{"compound": "reaction Ru(cymene)(chd)* → Ru(chd)* + cymene* on Ru(10-11)", "system": "chd: 1,3-cyclohexadiene, cymene: p-cymene", "method": "RPBE//rev-vdW-DF2", "remark": "the program warned about an electronic state; the path may rise further; only an estimate, as no saddle converged", "ETS relative to the gas-phase reactant [eV]": 1.84}
{"compound": "cubic Al3 As4 In1", "space_group": "P4̄3m, cubic", "system": "interstitial lithium, an ordered alloy", "method": "DD-RSH-CAM + a hydrogenic model with r2SCAN's band mass", "remark": "a lower state may be missing; this method missed its lab check", "donor level (+/0) above Ev [eV]": 2.20, "donor level (+/0) below Ec [eV]": 0.06}
{"compound": "MoO2Cl2 adsorbed on bare tetragonal SrTiO3(001), TiO2-ended", "system": "coverage 0.83 per nm², reacted: split into MoO2 (on O and Ti) and 2 × Cl (on Ti), 2 Mo-Cl bonds opened", "method": "r2SCAN+rVV10", "remark": "not checked against measurements; the real surface's reconstruction is left out; other products may be lower", "reactive adsorption energy from the gas (negative if exothermic) [eV]": -3.36}
{"compound": "Hf₀.₅Zr₀.₅O₂ in the polar orthorhombic (Pca2₁) phase with anion-site N (3.12%) and compensating vacancies on 1.56% of the O sites", "system": "(111) film at -2% biaxial strain, one quasi-random Hf16Zr16O61N2 cell, uniform polarization reversal with oxygen crossing the cation planes, through Pbcm", "method": "LDA", "remark": "not checked against measurements", "ferroelectric switching barrier [meV per formula unit]": 152.7, "reaction energy of polarization switching, E_final − E_initial, without dopant rearrangement [meV per formula unit]": 20.9, "½ΔP on switching, c-axis component [μC/cm²]": 66.4}
{"compound": "bare monoclinic-phase ZrO₂ (1̄11) substrate", "system": "C atom (bonded to 3 H and C; one of 6 alike) of intact adsorbed SiH2(NHtBu)2, coverage 0.75 per nm²", "method": "r2SCAN ΔSCF on r2SCAN+rVV10 geometries", "remark": "its lab check passed, but had no case like this", "C 1s binding energy (referenced to the vacuum level of the adsorbate-free surface, calibrated to one measured line) [eV]": 289.81}
{"compound": "amorphous In-Ga-Zn oxide (In:Ga:Zn = 1:4:1)", "system": "O atom (neighbours Ga at 1.87 Å (which has 4 O), In at 2.11 Å (5 O), In at 2.22 Å (5 O); 2.62 Å from the defect) at an O vacancy holding one H (charge +1; as H on metal; the missing O was bonded to 1 In and 2 Ga; nearest metals Ga at 1.8 Å, Ga at 1.9 Å, In at 2.4 Å, Ga at 3.2 Å and Ga at 3.5 Å)", "method": "r2SCAN ΔSCF", "remark": "not checked against measurements; a learned potential made the glass; without the cell's charged background, about 0.2 eV higher per unit of positive charge", "O 1s core-level binding energy shift relative to the O average in the defect-free film [eV]": 0.21}
{"compound": "tetragonal niobium phosphide (NbP)", "space_group": "I4₁md, tetragonal", "system": "freestanding 0.66-nm-thick (112)-oriented thin film, 6 atomic layers, unlike faces with the top one Nb-terminated, with 3.4 O atoms/nm² adsorbed in an ordered layer on the top face, 300 K, current along [11-1]", "method": "RPBE on rescaled r2SCAN geometries", "remark": "not checked against measurements", "width-normalised Sharvin conductance GSh/W [G₀/nm]": 2.03, "ballistic Landauer conductance per cross-sectional area G/A [×10¹⁵ S/m²]": 0.239, "area-normalized ballistic conductance relative to bulk": 6.47, "electrical conductivity normalized to the bulk value for the same constant relaxation time": 3.52}
{"compound": "a-InGaO (In:Ga = 1:2)", "system": "In atom (bonded to 6 O; to 5 O without the defect; 3.40 Å from the defect) at an O vacancy holding one H (charge -1; as H on metal; the missing O was bonded to 3 Ga; nearest metals Ga at 2.0 Å, Ga at 2.0 Å, Ga at 2.6 Å, In at 3.2 Å and Ga at 3.3 Å)", "method": "LAK on r2SCAN geometries", "remark": "such values missed their lab check, which had only other elements; a learned potential made the glass; metals trap two of the electrons, and in HSE06 such forms are almost never as stable as charge +1", "¹¹⁵In quadrupolar coupling constant C_Q [MHz]": -186}
{"compound": "the reaction Cu(hfac)(cod)(g) + 4 O2(g) + 5/3 NH3(g) → Cu(s) + cod(g) + 5 CO2(g) + 5/6 N2(g) + 6 HF(g)", "system": "cod: 1,5-cyclooctadiene, hfac: hexafluoroacetylacetonate", "method": "ωB97M-V with measured sublimation enthalpies", "remark": "this method missed its lab check", "reaction enthalpy at 298 K [eV]": -18.91}
{"compound": "neutral hydrolysis of the Si-O bond of Si(CF₃)(OH)₂-OSiH₃ in water (cluster model of a low-k film or silane monolayer)", "system": "3 further explicit waters, in pure water, associative path", "method": "PBE0-D3(BJ)/SMD//B3LYP-D4", "remark": "this method missed its lab check; the change with temperature is unreliable", "decadic logarithm of the Eyring–Polanyi rate per bond in s⁻¹ at 80 °C in neat water": 4.6, "decadic logarithm of the Eyring–Polanyi rate per bond in s⁻¹ at 160 °C in neat water": 4.5}
{"compound": "cubic trinickel aluminide (Ni₃Al)", "space_group": "Pm3̄m, cubic", "system": "helium trapped by the aluminum vacancy, He next to 12 Ni", "method": "r²SCAN", "remark": "run without spin, though r2SCAN would give the crystal moments", "energy quantum of the softest of the three localised helium vibrations with the host held fixed [meV]": 49, "second-lowest of the three local vibrational mode energies of He (host atoms fixed) [meV]": 49, "highest He vibrational frequency ħω in the rigid-lattice approximation [meV]": 49}
{"compound": "cubic purple gold (AuAl₂)", "space_group": "Fm3̄m, cubic", "system": "substitutional ruthenium on the gold site", "method": "PBEsol on r2SCAN geometries", "remark": "not checked against measurements", "Ru impurity formation energy, referenced to bulk Ru and bulk Au [eV]": 0.39}